LaMgAg4 in No. 216 / r²SCAN / imaginary part of the interband dielectric function at 3 eV: 7.5 / imaginary part of the interband dielectric function at 5 eV: 4.0
Zr6FeZn5 in No. 71 / r²SCAN / net spin moment: 0.03 μB/atom
CoMnO4 in No. 15 / r2SCAN+U shifted to the HSE06 gap / refractive index in the long-wavelength limit: 2.64 / electronic part of the relative permittivity (ε_el): 6.97 / RI at 589 nm: 2.90 / birefringence Δn at long wavelengths: 0.104 / 589 nm birefringence: 0.145 / energy at which direct absorption first reaches 1 per micrometre: 2.69 eV
La6RuIr2Br3 in No. 12, 193Ir Mössbauer effect / r2SCAN+rVV10 / Ir Mössbauer isomer shift with respect to iridium metal: 3.77 mm/s
Dy3Si3O10F in No. 14 / r2SCAN shifted to the HSE06 gap / refractive index in the long-wavelength limit: 1.72 / electronic part of the relative permittivity (ε_el): 2.96 / RI at 589 nm: 1.74 / birefringence Δn at long wavelengths: 0.032 / 589 nm birefringence: 0.034 / Abbe value: 69
KTm2Cu3Se5 in No. 63 / r²SCAN / avg. Bader charge (K): 0.83 e / avg. Bader charge (Tm): 1.87 e / avg. Bader charge (Cu): 0.35 e / avg. Bader charge (Se): -1.12 e
triplite lithium copper fluorosulfate / r2SCAN+U / atomic volume: 10.9 Å^3/atom
RaTa6O16 in No. 38 / r²SCAN / ΔH_f: -3.14 eV atom⁻¹
Sn3Te in P4/mmm / r2SCAN+rVV10 / ΔH_f: -0.07 eV atom⁻¹
Ba4FeTi2O10 in No. 64 / r2SCAN+U / effective mass of electrons: 3.50 mₑ
Ag3Ga6Al in No. 164 / r²SCAN / partial DOS of Ag 4d states at E_F per eV and Ag atom: 0.055 / partial DOS of Ga 4s states at E_F per eV and Ga atom: 0.092 / partial DOS of Ga 4p states at E_F per eV and Ga atom: 0.24 / partial DOS of Al 3p states at E_F per eV and Al atom: 0.16
C12H21NO2 in Cc / r2SCAN + SOC / spin-orbit-induced spin splitting in the valence band: 0.00 meV / conduction-band spin splitting: 0.00 meV